DFT results

[DFT (PBEsol)] Ga₂Li₂SeTe₃ (C2): vt (polycrystal) = 1.704 km s⁻¹, θD from the mean sound velocity = 187.5 K